DFT results

| Crystal | Case | Functional | Remark | Core-level Zr 3d5/2 binding-energy shift (relative to the substrate's own line) [eV] |
|---|---|---|---|---|
| bare monoclinic-phase ZrO2 (-111) substrate | surface Zr atom (bonded to 6 O, and to F of the adsorbate; 1.6 Å below the adsorbate-free surface's top heavy atom; one of 3 alike) beside reacted NF3 (split into NO (with O from the slab, with no bond to the surface) and 3 × F (on Zr)), surface coverage 0.75 nm⁻² | HSE06 ΔSCF on r2SCAN+rVV10 geometries | its lab check passed, but had no case like this; other products may be lower; less sure for a transition metal in a compound | 0.24 |